Q: What does ωB97M-V/SMD//B3LYP-D4 with 12 explicit outer waters plus a DLPNO-CCSD(T) correction found without them give for the conversion of aqueous [HfCl3(OH)3]²⁻ to [HfCl4(OH)2]²⁻ and H2O by H⁺ and Cl⁻ ions (remark: not checked against measurements, and ωB97M-V/SMD's mean absolute error on binding constants is 1.8 log units)?
A: The log K at 25 °C is 2.6.